Calculated properties

bond-switching model of amorphous SiO2 at normal density, one triplet O2 molecule
functional: PBE0-D3(BJ) on r2SCAN+rVV10 geometries
remark: the same calculation in r2SCAN+rVV10 missed its lab check on average over such films; the glass is a bond-switching model; the search can miss sites where the gas takes an electron or reacts
median percolation barrier for permeation through 5 glass cells, each measured from the free gas: 0.63 eV